{"compound": "O3-NaCrO₂", "space_group": "No. 166", "method": "HSE06", "magnetic moment per atom [Bohr magnetons per atom]": 0.00}
{"compound": "Ho3Cu3AlSi2", "space_group": "Pnma", "method": "r2SCAN", "remark": "4f moments left out", "magnetic moment per atom [Bohr magnetons per atom]": 0.00}
{"compound": "Zn₃Be₁₂GeSe₁₆", "space_group": "No. 217", "method": "r2SCANh", "magnetic moment per atom [Bohr magnetons per atom]": 0.00}
{"compound": "Mo3Fe3GeP2", "space_group": "P-62m", "method": "r2SCAN", "magnetic moment per atom [Bohr magnetons per atom]": 0.00}
{"compound": "Ba3Rh2O9", "space_group": "P63/mmc", "method": "r2SCAN", "magnetic moment per atom [Bohr magnetons per atom]": 0.00}
{"compound": "LiIn₅Se₈", "space_group": "No. 212", "method": "r2SCAN+rVV10", "magnetic moment per atom [Bohr magnetons per atom]": 0.00}
{"compound": "Sr₇Ta₂O₁₂", "space_group": "No. 155", "method": "r2SCAN", "magnetic moment per atom [Bohr magnetons per atom]": 0.00}
{"compound": "RbNaTa₂O₆", "space_group": "No. 123", "method": "r2SCAN", "magnetic moment per atom [Bohr magnetons per atom]": 0.00}
{"compound": "Cs2CrO4", "space_group": "Pnma", "method": "r2SCAN+U", "magnetic moment per atom [Bohr magnetons per atom]": 0.00}
{"compound": "NaLi2Sc4W3Mo2Co2", "space_group": "P4/mmm", "method": "PBEsol", "remark": "the magnetic order is undecided", "magnetic moment per atom [Bohr magnetons per atom]": 0.00}
{"compound": "Mn₂Fe₃", "space_group": "No. 15", "method": "r2SCAN", "magnetic moment per atom [Bohr magnetons per atom]": 3.17}
{"compound": "YInN₂", "space_group": "No. 156", "method": "r2SCAN", "magnetic moment per atom [Bohr magnetons per atom]": 0.00}
{"compound": "Lu₃Y₃NiCuGe₄", "space_group": "No. 13", "method": "r2SCAN", "remark": "the magnetic order is undecided", "magnetic moment per atom [Bohr magnetons per atom]": 0.12}
{"compound": "Al₇Ta₁₆NbO₄₈", "space_group": "No. 8", "method": "r2SCAN", "remark": "the magnetic order is undecided", "magnetic moment per atom [Bohr magnetons per atom]": 0.00}
{"compound": "Fe₁₀Pt₁₇Al₃", "space_group": "No. 10", "method": "r2SCAN", "magnetic moment per atom [Bohr magnetons per atom]": 1.21}
{"compound": "NaLiSn2N2", "space_group": "Pmc21", "method": "r2SCAN+rVV10", "magnetic moment per atom [Bohr magnetons per atom]": 0.00}
{"compound": "Sm₄MgRu", "space_group": "No. 216", "method": "r2SCAN", "remark": "4f moments left out", "magnetic moment per atom [Bohr magnetons per atom]": 0.00}
{"compound": "BeAl2SiAs4", "space_group": "I-4", "method": "HSE06", "magnetic moment per atom [Bohr magnetons per atom]": 0.00}
{"compound": "Ba2InSbSe5", "space_group": "Cmc21", "method": "r2SCAN+rVV10", "magnetic moment per atom [Bohr magnetons per atom]": 0.00}
{"compound": "Sc₂Co₃Ga", "space_group": "No. 194", "method": "r2SCAN", "magnetic moment per atom [Bohr magnetons per atom]": 0.62}
{"compound": "SmScO3", "space_group": "Pnma", "method": "r2SCAN", "remark": "4f moments left out", "magnetic moment per atom [Bohr magnetons per atom]": 0.00}
{"compound": "BaCuSi₂O₆", "space_group": "No. 7", "method": "HSE06", "remark": "the magnetic order is undecided", "magnetic moment per atom [Bohr magnetons per atom]": 0.00}
{"compound": "Ce3Ga5O12", "space_group": "Ia-3d", "method": "r2SCAN", "remark": "the magnetic order is undecided", "magnetic moment per atom [Bohr magnetons per atom]": 0.15}
{"compound": "LuPd", "space_group": "No. 63", "method": "r2SCAN+rVV10", "magnetic moment per atom [Bohr magnetons per atom]": 0.00}
{"compound": "Mg₄In₁₅Bi", "space_group": "No. 123", "method": "r2SCAN+rVV10", "magnetic moment per atom [Bohr magnetons per atom]": 0.00}
{"compound": "Ca₃AgAlAs₂Se₂", "space_group": "No. 10", "method": "HSE06", "magnetic moment per atom [Bohr magnetons per atom]": 0.00}
{"compound": "K2FeSi3O9", "space_group": "P-1", "method": "r2SCAN+U", "remark": "the magnetic order is undecided", "magnetic moment per atom [Bohr magnetons per atom]": 0.27}
{"compound": "Li₂Ni₃Al₂", "space_group": "No. 139", "method": "r2SCAN", "magnetic moment per atom [Bohr magnetons per atom]": 0.00}
{"compound": "Ti₈OsSi₁₅O₄₈", "space_group": "No. 1", "method": "r2SCANh", "magnetic moment per atom [Bohr magnetons per atom]": 0.00}
{"compound": "W₅CuC₄", "space_group": "No. 187", "method": "r2SCAN", "magnetic moment per atom [Bohr magnetons per atom]": 0.00}
{"compound": "LaPd₆ThS₈", "space_group": "No. 200", "method": "r2SCAN", "magnetic moment per atom [Bohr magnetons per atom]": 0.00}
{"compound": "ZnGa₂SnAs₄", "space_group": "No. 121", "method": "r2SCAN+rVV10", "magnetic moment per atom [Bohr magnetons per atom]": 0.00}